Computed values

- substitutional Al at a Si dangling-bond site back-bonded to three N atoms near the SiO$_{2}$/Si$_{3}$N$_{4}$ interface, 2.0 Å into the a-Si$_{3}$N$_{4}$ from interface 1: HSE06 (remark: one site in one model; a metastable level; the glass itself may hold the carrier; includes a wider rearrangement of the stack; involves a charge at which the stack's own anions bond to each other; this method missed its lab check) +2/+1 trap level above the valence band edge of amorphous Si$_{3}$N$_{4}$ 0.99 eV